[PET-OMAD-S (machine-learned potential)] Au3Ag2 (Immm): volume = 16.8 Å³/atom
[MACE-MPA-0 (machine-learned potential)] NbW (Cmme): volume = 17.1 Å³/atom